Calculated properties

r2SCAN+rVV10 predicts that the band of the twist of CH2 bonded to C and Si (mixed with the rock of CH3 bonded to C; the lower in wavenumber of 2 such; one mode per cell) at the reacting site after the step O-H* + Si(nPr)(OMe)3 → O-Si(nPr)(OMe)2* + MeOH on amorphous SiO2 with 4.1 OH per nm² (1.5 nm² cell) (remark: not checked against measurements; one small patch, and a learned potential made the glass; the product may have lower forms) has an infrared intensity (per cell, field normal to the surface) of 1.7 km/mol.
PBEsol predicts that the band of the antisymmetric P-H stretch of PH2 bonded to Si (one mode per cell) at the reacting site after the step PH3(g) → PH2* + H* (at an adatom and the nearest rest atom (bare Si and bare Si)) on clean Si(111)-2×2 with adatoms (1.5 nm² per periodic cell) (remark: not checked against measurements; the product may have lower forms) has an infrared intensity (per cell, field normal to the surface) of 0.0 km/mol.
PBEsol gives the band of the antisymmetric Hf-O stretch of OH bonded to two Hf (one mode per cell) on a-HfO2 with 6.7 surface OH sites per nm² (1.2 nm² per periodic cell) (remark: not checked against measurements; one small patch, and a learned potential made the glass; less sure, as it couples to atoms that were held) an infrared intensity (per cell, field normal to the surface) of 4.7 km/mol.
PBEsol predicts that the band of the twist of NH2 bonded to two Si (mixed with the Mo-N stretch of N bonded to Mo and Si; the higher in wavenumber of 2 such; one mode per cell) at the reacting site after the step N-MoF5* + N2H4 → N-MoF4(NHNH2)* + HF (earlier: MoF6 binds at N-H and loses F as HF; one surface proton had also moved) on β-Si3N4(0001) with 6.0 NH2/nm² and 6.0 NH/nm² (1.5 nm² per periodic cell) (remark: not checked against measurements; the product may have lower forms; rough, from few k-points) has an infrared intensity (per cell, summed over both in-plane directions) of 230 km/mol.